DFT results

According to HSE06 hybrid DFT, tin-site indium (In_Sn) in CaCuSn (Pnma) (1 in 8) has a ΔE_sub of 0.41 eV.
According to r2SCAN meta-GGA, niobium-site sodium (Na_Nb) in wolframite-type scandium niobate (1 in 4) has a net spin magnetisation per cell of 4 μB and a largest local spin magnetic moment μ_spin of 0.803 μB.